{"formula": "CoPt₉Sn₂", "sg": "P4/mmm, #123", "case": "neutral cobalt-on-tin antisite, 24-atom host supercell", "xc": "DFT (PBEsol)", "remark": "not the ground state", "electronic DOS in a window of about ±0.4 eV centered on the Fermi energy [states/eV per atom]": 1.030, "spin polarisation near the Fermi level [%]": -33.68, "max. atomic spin moment ms [Bohr magnetons]": 2.212}
{"formula": "MoN", "sg": "P63/mmc", "case": "Zn substituting for Mo (site 1 of 2), 1 in 16", "xc": "r2SCAN+SOC", "electronic DOS in a window of about ±0.4 eV centered on the Fermi energy [states/eV per atom]": 0.354}
{"formula": "Ge₅Si₃", "sg": "Pm, #6", "case": "neutral silicon-on-germanium antisite (site 5 of 5), supercell size: 32 atoms, chemical potential limit: Ge-rich", "xc": "MACE-MPA-0 (machine-learned potential)", "defect formation enthalpy ΔHf [eV]": -0.10}
{"formula": "Ir₃Co", "sg": "Imm2, #44", "case": "(100) slab, 4.0 Å thick film", "xc": "HSE12s", "magnetic moment per atom [μB/atom]": 1.06}
{"formula": "NbTi₂C₃", "sg": "P3̄m1, #164", "case": "(101̄0) slab, 5.3 Å thick film", "xc": "DFT (PBEsol)", "electronic DOS in a window of about ±0.2 eV centered on the Fermi energy [states/eV per atom]": 0.353}
{"formula": "GaBi₂", "sg": "I4/mmm, #139", "case": "(110) slab, 13.2 Å thick film", "xc": "r2SCAN+SOC", "electronic DOS in a window of about ±0.2 eV centered on the Fermi energy [states/eV per atom]": 0.410}
{"formula": "TiTa₅Ge₃", "sg": "R3, #146", "xc": "r2SCAN meta-GGA", "electronic DOS in a window of about ±0.4 eV centered on the Fermi energy [states/eV per atom]": 0.460, "max. Γ phonon freq. (computed cell) [1/cm]": 278.1}
{"formula": "Nb₂WSi₆", "sg": "C222, #21", "xc": "HSEsol", "ΘD (elastic) [K]": 673.4}